HSE gives MgCd2HgSe4 [I-42m] a formation energy of -0.81 eV/atom.
r²SCAN gives Au$_{2}$Cu$_{2}$InSn [No. 107] (remark: without LO-TO splitting) a highest zone-center phonon of 172 cm-1.
PET-OMat-S (machine-learned potential) gives calcium oxide (uniaxially strained by +1.6% along [110]) an energy relative to the unstrained cell of 1.948 meV/atom and a uniaxial stress, positive in tension of 2.773 GPa.
HSE06+D3 predicts that AsSeBr [No. 11] has a lowest optical phonon at the zone centre (negative if imaginary) of -26.46 cm⁻¹.
r²SCAN predicts that zinc orthostannate [No. 141] (at 9 GPa) has a density of 7.361 g/cm³, a mean distance to the nearest neighbour of 2.025 Å and a mean distance from the Sn site to its 4 nearest neighbours of 2.005 Å. As measured, Zn2SnO4 (spinel, Fd-3m) at ambient pressure has a density of 6.393 g/cm³ (X-ray density).
HSE gives Lu$_{4}$Se$_{5}$S [No. 6] a volume of 27.5 Å³/atom.
r²SCAN gives HgScAu$_{2}$Si$_{2}$ [No. 187] ((0001) plane strained biaxially by +1.5%) (remark: without LO-TO splitting) a highest zone-center phonon of 310 cm-1.
GGA-PBEsol predicts that GeSi$_{5}$ [No. 119] (remark: without LO-TO splitting) has a highest zone-center phonon of 495 cm-1.
r²SCAN gives TiSnS$_{2}$Se$_{2}$ [No. 5] a lattice constant a of 8.132 Å, a lattice constant b of 10.37 Å, a lattice constant c of 5.736 Å, a density of 3.728 g/cm³, a mean distance to the nearest neighbour of 2.341 Å and a mean distance from S to its 2 nearest neighbours of 2.348 Å.
r²SCAN predicts that InGaAl2N4 [I-42m] (+2.4% biaxial strain in the (001) plane) has a volume of 12.0 Å³/atom.
PET-OMAD-S (machine-learned potential) predicts that Cd$_{6}$S$_{5}$Se [No. 160] has an elastic constant C44 of 13.72 GPa, a Poisson's ratio (Hill average) of 0.374, a longitudinal speed of sound in a polycrystal of 4.006 km/s, a transverse speed of sound in a polycrystal of 1.798 km/s and an elastic Debye temperature of 205.8 K.
GGA-PBEsol gives NbZrC [P3m1] a resistivity times mean free path, ρλ (in the basal plane) of 8.685 10⁻¹⁶ Ω m² and a resistivity times mean free path, ρλ (along c) of 11.06 10⁻¹⁶ Ω m².
PET-OMat-S (machine-learned potential) predicts that LiSr$_{2}$LaSe$_{4}$ [No. 10] has a volume of 29.0 Å³/atom.
r²SCAN gives CdHg$_{2}$Zn$_{2}$Se$_{5}$ [No. 160] a volume of 26.6 Å³/atom.
M06 predicts that In$_{2}$Ga$_{3}$As$_{2}$Sb$_{3}$ [No. 44] has a calculated band gap of 0.54 eV.
r2SCAN+SOC gives Na$_{2}$KPdCl$_{5}$F [No. 8] a volume of 23.9 Å³/atom.